Calculations on monoclinic Cr<sub>2</sub>Se<sub>5</sub>Sn [No. 11] with r2SCAN+rVV10 yield a formation energy per atom of -0.65 eV/atom.
Calculations on monoclinic CdGa<sub>2</sub>O<sub>2</sub> [No. 14] with DFT-r2SCAN yield a formation energy per atom of -1.32 eV/atom.
With r2SCAN+rVV10, we obtain for monoclinic O<sub>7</sub>SbTa<sub>2</sub> [No. 15] a formation energy per atom of -2.61 eV/atom.
With r2SCAN+rVV10, we obtain for monoclinic O<sub>6</sub>Pb<sub>2</sub>Ti [No. 15] a formation energy per atom of -1.76 eV/atom.
Calculations on trigonal Fe<sub>2</sub>Li<sub>2</sub>O<sub>9</sub>Ru<sub>2</sub> [No. 158] with DFT-r2SCAN yield a formation energy per atom of -1.53 eV/atom.
With DFT-r2SCAN, we obtain for orthorhombic gallium sesquioxide [No. 70] a formation energy per atom of -1.94 eV/atom. Experiment gives Ga2O3 (C2/m) a formation enthalpy of -1080 kJ/mol (298 K).
With DFT-r2SCAN, we obtain for AcCoO3 [R-3c] a formation energy per atom of -2.53 eV/atom.
With DFT-r2SCAN, we obtain for orthorhombic N<sub>3</sub>PaTi [No. 62] a formation energy per atom of -1.79 eV/atom.
Calculations on monoclinic LaNaO<sub>6</sub>ScTa [No. 7] with DFT-r2SCAN yield a formation energy per atom of -3.37 eV/atom.
Calculations on orthorhombic N<sub>5</sub>TaW<sub>2</sub> [No. 29] with DFT-r2SCAN yield a formation energy per atom of -0.75 eV/atom.
With r2SCAN+rVV10, we obtain for MgNb2RuSe6 [Pmn21] a formation energy per atom of -0.93 eV/atom.
Calculations on triclinic Ba<sub>2</sub>F<sub>17</sub>MoO<sub>4</sub>V<sub>3</sub> [No. 1] with DFT-HSE06 yield a formation energy per atom of -3.03 eV/atom.
With DFT-r2SCAN, we obtain for orthorhombic FeGa<sub>2</sub> [No. 70] a formation energy per atom of -0.01 eV/atom.
Calculations on hexagonal Cu<sub>3</sub>La<sub>4</sub>O<sub>12</sub>W [No. 194] with r2SCAN+U yield a formation energy per atom of -2.64 eV/atom.
With r2SCAN+rVV10, we obtain for triclinic LaNbS<sub>6</sub>Sc<sub>2</sub> [No. 2] (spin polarisation off) a formation energy per atom of -2.02 eV/atom.
Calculations on rhombohedral CoIrPt<sub>2</sub>Te<sub>6</sub> [No. 160] with DFT-PBEsol yield a formation energy per atom of -0.27 eV/atom.
Calculations on trigonal Cd<sub>2</sub>O<sub>5</sub>Zn<sub>3</sub> [No. 156] with DFT-r2SCAN yield a formation energy per atom of -1.46 eV/atom.
Calculations on rhombohedral AuCoS<sub>2</sub> [No. 166] with DFT-r2SCAN yield a formation energy per atom of -0.44 eV/atom.
With DFT-r2SCAN, we obtain for triclinic CuO<sub>5</sub>Sb<sub>2</sub>Sr [No. 2] a formation energy per atom of -1.54 eV/atom.
With DFT-r2SCAN, we obtain for YInN2 [Pnma] a formation energy per atom of -0.86 eV/atom.
With DFT-r2SCAN, we obtain for orthorhombic CuRhTa [No. 44] a formation energy per atom of -0.34 eV/atom.
Calculations on tetragonal La<sub>4</sub>NiSb<sub>5</sub> [No. 115] with r2SCAN+rVV10 yield a formation energy per atom of -1.19 eV/atom.
Calculations on NbSn2Bi [C2/m] with r2SCAN+rVV10 yield a formation energy per atom of 0.01 eV/atom.
With r2SCAN+rVV10, we obtain for monoclinic CoGa<sub>2</sub>PtTe<sub>6</sub> [No. 11] a formation energy per atom of -0.34 eV/atom.
With DFT-r2SCAN, we obtain for monoclinic BaCuGaP<sub>2</sub> [No. 14] a formation energy per atom of -0.70 eV/atom.
With r2SCAN+rVV10, we obtain for triclinic C<sub>2</sub>O<sub>6</sub>Ta [No. 2] a formation energy per atom of -1.91 eV/atom.
With r2SCANh, we obtain for trigonal Mg<sub>2</sub>O<sub>3</sub>V [No. 164] a formation energy per atom of -2.84 eV/atom.
Calculations on monoclinic AgGeRu<sub>2</sub> [No. 4] with DFT-r2SCAN yield a formation energy per atom of -0.06 eV/atom.
With DFT-r2SCAN, we obtain for monoclinic Nb<sub>2</sub>O<sub>8</sub>Ta [No. 12] a formation energy per atom of -2.78 eV/atom.
Calculations on orthorhombic Ag<sub>2</sub>GaZr [No. 51] with DFT-r2SCAN yield a formation energy per atom of -0.30 eV/atom.
Calculations on tetragonal As<sub>3</sub>Fe<sub>4</sub>La<sub>8</sub>N<sub>12</sub>STi<sub>4</sub> [No. 99] with DFT-r2SCAN yield a formation energy per atom of -1.51 eV/atom.
Calculations on MoPNSe3 [C2/m] with r2SCAN+rVV10 yield a formation energy per atom of -0.45 eV/atom.